According to r²SCAN, FePd6Ga (#123) has a mean atomic volume of 14.5 Å³ per atom.

According to HSE, NaSr3CoO6 (#167) has a theoretical band gap of 2.15 eV.

At the r²SCAN+rVV10 level, TlBiIn2Br6 (P21/c) shows a theoretical band gap of 2.28 eV.

According to r²SCAN, Y4Ni2Pd (I-42d) has an unscreened Drude plasma energy of 1.95 eV, a lowest plasmon energy ħω_pl of 11.83 eV, a −ε_1/ε_2 at 633 nm of 0.30, a solar-weighted absorptance of an optically thick sample of 40 %, a VLT (10 nm film) of 27 % and a hyperbolic bandwidth of 0.00 eV.

According to r²SCAN, Ta2NbMoB4 (Amm2) has a reflectivity at 450 nm of 45 %, a reflectivity at 550 nm of 54 %, a reflectivity at 633 nm of 57 % and a reflectivity at 650 nm of 58 %.

According to r²SCAN, ordered SrHf0.5Zr0.5As2 (#10) has a Hf–As nearest-neighbor distance of 2.75 Å, a Zr–As nearest-neighbor distance of 2.77 Å and a Sr–As nearest-neighbor distance of 3.08 Å.

According to r²SCAN+rVV10, C24H42As2Br2Pd (#2) has a density-of-states mass of conduction electrons of 2.6 m_e, an effective density of states in the conduction band at 300 K of 1.1e+20 cm⁻³, an E_CB2 − E_CB1 of 1.90 eV, a hole effective mass of 11 m_e, a DOS effective mass m*_DOS (holes) of 7.1 m_e and a valence band effective density of states N_v at 300 K of 4.8e+20 cm⁻³.

At the r²SCAN+rVV10 level, In2AsP (P-4m2) shows a C11 of 114 GPa, a C12 of 29.9 GPa, a C13 of 51.9 GPa, a C33 of 91.8 GPa, a C44 of 41.6 GPa and a C66 of 20.1 GPa.